At the r2SCAN+rVV10 level, AsH3 adsorbed on amorphous Si₃N₄ with surface densities of 4.3 NH₂ and 4.3 NH per nm² (A = 1.16 nm² per cell) (remark: one patch of a glass that a learned potential made; the slab has a lower form) shows a closest As···N contact, As of the molecule to N of the surface of 3.20 Å and a Bader charge of the adsorbate of -0.01 e.